Computed values

According to HSE06 ΔSCF on r²SCAN+rVV10 geometries, a surface Y atom (bonded to 5 O, and to Br of the adsorbate; 0.9 Å below the adsorbate-free surface's top heavy atom; one of 3 alike) beside reacted HBr (split into Br (on Y) and H (on O)) on clean Y₂O₃(111) (bixbyite, space group Ia-3) (0.52 nm⁻² coverage) (remark: its lab check passed, but had no case like this; other products may be lower; less sure for a transition metal in a compound) has an Y 3d5/2 BE shift from the substrate signal of 0.29 eV.